DFT results

BaCa₂Zn₂Ga₂ [R-3m]; PET-OMat-S (machine-learned potential); B0 31 GPa
LaPdGaSi [Cmcm]; r²SCAN; B0 97 GPa
Ca₂CrO₃Cl [P4/nmm]; r²SCAN+rVV10; B0 87 GPa
PbGe3 [P-4m2]; PET-OMat-S (machine-learned potential); B0 46 GPa
Pd7Al [I4/mmm]; SevenNet-l3i5 (machine-learned potential); B0 178 GPa
Sr₂ScPt₄Ga₃ [P-4m2]; SevenNet-l3i5 (machine-learned potential); B0 94 GPa
AgCu₄NiIn₂ [Pm]; PET-OMat-S (machine-learned potential); B0 110 GPa
Pd₂B [I4/mcm], at the lattice parameters of Co₂B; r²SCAN; B0 869 GPa